| compound | symmetry | system | experiment | theory | remark | result |
|---|---|---|---|---|---|---|
| Ga4Sb2AsP | P-42m | - | - | DFT-r2SCAN | - | mean electron mass 0.04 electron masses |
| Zr3HfCN3 | I4mm | O-for-N substitution (next to 1 Hf and 5 Zr), 16.7% O doping | - | DFT-PBE | - | density of states within about 0.4 eV of the Fermi level 0.281 states/eV per atom |
| Mg2Zn2S3Se | P3m1 | (11-20) surface, 3.9 Å film | - | DFT-PBEsol | - | ionization potential 6.29 eV |
| AlAs | - | (10-10) film, about 14 Å thick | - | WC | - | ionization potential 5.33 eV |
| Pt2SrBaAs2 | P-3m1 | neutral vacant Pt site, simulation box of 24 atoms | - | DFT-PBEsol | - | mean outward shift of the defect site's first shell of neighbours 0.046 Å; largest shift of a host atom 0.049 Å |
| wurtzite AlN | - | (10-10)-oriented surface, d_slab = 16.3 Å | - | DFT (LDA) | doubtful: it includes the strain energy of another functional's geometry | surface energy 2.36 J/m² |
| ZrHf2S4Se2 | Cm | - | - | PBE+D3(BJ) | - | volume 22.6 Å³ per atom |
| TiO2 | P4_2/nmc | - | TiO2 (phase not stated): band gap 3.22 eV | PBE0 | - | theoretical band gap 4.71 eV |
| WC-type NbN | - | (11-20)-oriented surface, d_slab = 11.8 Å | - | DFT-PBE | - | density of states within about 0.2 eV of the Fermi level 0.428 states/eV per atom |
| Ni3Fe6Ru2Ir | Cmmm | - | - | SevenNet-l3i5 (machine-learned potential) | doubtful: the cell and its end members may not have kept one structure | energy of mixing from RuFe2Ni and IrFe2Ni in the P4/mmm structure -12.58 meV/atom |
| L10 PtPd | P4/mmm | (101)-oriented surface, d_slab = 9.0 Å | - | DFT-PBE | doubtful | density of states within about 0.2 eV of the Fermi level 1.945 states/eV per atom |
| Al3Cu2 | P-3m1 | Au-for-Cu substitution, 1 of 12 replaced | - | DFT-r2SCAN | - | density of states within about 0.4 eV of the Fermi level 0.233 states/eV per atom |